First-principles data

At the DFT-PBEsol level, WPt<sub>2</sub>S<sub>4</sub>Te<sub>2</sub> (C2/m) shows a volume of 21.2 Å³/atom. At the GFN1-xTB (tight binding) level, Ti<sub>2</sub>CN (C2/m) (under uniaxial strain of +1.5% in the [100] direction) shows a volume of 9.6 Å³/atom.